DFT results

Formula  Space group  Theory  Energy of formation [eV per atom]
rhombohedral LaScNi17  R3m  r²SCAN  -0.12
orthorhombic Cu2MnCr3S8  Pmna  r²SCAN  -0.88
monoclinic TlRuBr6  C2/m  r²SCAN+rVV10  -0.46
trigonal KTi6S8  P-3  r²SCAN  -1.68
orthorhombic Ca3Ag2In  Cmmm  r²SCAN  -0.38
Zr4Cr4Si7  I4/mmm  r²SCAN  -0.60
rhombohedral Ni3InSnS2  R-3m  r²SCAN  -0.45
tetragonal ScMg2Rh  P4mm  r²SCAN  -0.47
tetragonal TiNb5Sb2  P-4m2  r²SCAN  -0.36
MgPtCuZn  F-43m  r²SCAN  -0.46
tetragonal Sr2RuGaN  P4/mmm  r²SCAN  -0.44
monoclinic Ti4NbIr  C2/m  r²SCAN  -0.39
Y2RhIrGa  Imm2  r²SCAN  -0.94
hexagonal ZrRhPt  P63/mmc  r²SCAN  -0.95
Ba8Nb7O24  P3m1  r²SCAN  -3.14
hexagonal La3Co13B2  P6/mmm  r²SCAN  -0.04
Zr2IrPd  P21/m  r²SCAN  -0.86
tetragonal Sr2Ag2In  P4/mbm  r²SCAN  -0.34
cubic Yb4Os7Ge6  Im-3m  r²SCAN  -0.34
MnNi2Rh  I-4m2  r²SCAN  -0.15
orthorhombic V2Ru3Si  Cmmm  r²SCAN  -0.52
rhombohedral CsFe(SeO3)(SeO4)  R32  r²SCAN+U  -1.32
Ag3SbSe3  P21/c  r²SCAN  -0.20
tetragonal LaYCr2O8  I-4m2  r²SCAN+U  -2.77